First-principles data

When the etch step Cl(g) → Cl (on its neighbour Si), with the surface's Si-Si parted (the first reaction of Cl• near the C-Si back bond of (*Si)2CCl2; once the site has reacted with 1 Cl2; C in place of the reacting Si atom) on Si(100)-(2×1), with one Cl on each dimer atom (1.18 nm² cell) is calculated with r²SCAN+rVV10 (remark: not checked against measurements; includes the strain of a crowded layer; the path was followed in a higher electronic state; without the halogen atom's spin-orbit coupling), the reaction energy (from the separated reactants to the product) is -1.65 eV.